PBEsol ΔSCF on r2SCAN+rVV10 geometries predicts that a surface Al atom (bonded to 3 O, and to N of the adsorbate; 0.4 Å above the adsorbate-free surface's top heavy atom; one of 2 alike) beside the adsorbed product of the step Hf(NEtMe)4 → Hf(NEtMe)3* + NEtMe* on bare alpha-Al₂O₃ (0001) (adsorbed at a surface density of 0.73 × 10¹⁴ per cm²) (remark: its lab check passed, but had no case like this; the product may have lower forms) has an aluminum 2p3/2 core-electron binding energy shift (ΔCEBE) from the same level in the substrate of -0.47 eV. r2SCAN ΔSCF on r2SCAN+rVV10 geometries predicts that a surface Co atom (bonded to 7 Si, and to Cl of the adsorbate; 0.5 Å below the adsorbate-free surface's top heavy atom) beside adsorbed atomic Cl on bare CoSi2(111), ending in a Si-Co-Si trilayer (coverage 0.91 per nm²) (remark: its lab check passed, but had no case like this) has a cobalt 2p3/2 core-electron binding energy shift (ΔCEBE) from the same level in the substrate of -0.33 eV, an initial-state term of ΔE_B(Co 2p3/2) relative to the substrate line of -0.12 eV and a core-hole screening contribution to the Co 2p3/2 BE shift relative to the substrate signal of -0.21 eV. r2SCAN predicts that Ti segregated at the Σ9 (221)[1-10] symmetric tilt grain boundary in fcc Cu (1 solute atom per 0.77 nm²) (remark: only its sign was checked against measurements) has a solute-induced change in the work of separation per solute atom in the Rice-Wang model, lowest-energy site on either fracture surface (negative = embrittling) of -0.04 eV and a change in the Griffith work of interfacial separation due to the solute (most stable site on either fracture surface) of -0.01 J/m^2. HSE06-D3(BJ)//r2SCAN+rVV10 with a CCSD(T) cluster correction gives the reaction BCl3 → BCl2* + Cl* (dissociative adsorption) on bare siloxane-terminated α-quartz SiO₂(0001) (1.44 nm² surface cell) (remark: not checked against measurements) an energy change on reactant adsorption (adsorbed minus separated) of -0.40 eV. r2SCAN+rVV10 gives the tetragonal polymorph of HfO₂ (P42/nmc) with silicon replacing 6.25% of the host cations (epitaxially strained to the (001) plane of the polar phase at -3% biaxial strain, in its own lowest-energy orientation, single Hf₃₀Si₂O₆₄ SQS) (remark: the tetragonal cell is distorted, and is tetragonal only on average) a volume per cation of 32.46 Å^3 and a σ_in-plane, mean (+ tensile, − compressive) of -7.6 GPa. ωB97M-V/C-PCM//B3LYP-D4 gives H₃PO₄-mediated Si–N bond cleavage in the Si(NH₂)₂(OH)-N(SiH₃)₂ cluster model of SiN_x in water (3 extra explicit H2O, [etchant] = 1 M, associative pathway) (remark: this method missed its lab check) a ΔG of the reactant complex vs. separated reactants (25 °C) of 4.3 kJ/mol, a Gibbs free energy of the first transition state (Si-O bond formation) relative to the separated reactants at 25 °C of 7.6 kJ/mol, a ΔG of the first intermediate (adduct) vs. separated reactants at 25 °C of -16.9 kJ/mol, a Gibbs free energy change from the isolated reactants to the second transition state (hydrogen transfer) at 25 °C of 15.2 kJ/mol, a Gibbs free energy of the second intermediate (adduct) relative to the separated reactants at 25 °C of -5.6 kJ/mol and a Gibbs free energy of TS3 (Si-N bond cleavage) relative to the separated reactants at 25 °C of -0.7 kJ/mol. rev-vdW-DF2 gives SiH₂Cl₂(ads) → SiHCl₂(ads) + H(ads) on the Mo(111) surface (remark: this method missed its lab check; it probably has a faster way to split) an activation energy from the adsorbed reactant of 0.06 eV and a transition-state energy relative to the gas-phase reactant of -1.94 eV. PBEsol gives Ru_4 on TiN(111) whose next N layer is fully replaced by O (most stable structure located, not reacted with the substrate) (remark: the same calculation in r2SCAN+rVV10 missed its lab check; rests on an intact structure that is metastable against reacting with the surface; an idealized termination) a dissociation energy into adsorbed 2-atom and 2-atom clusters of 4.03 eV.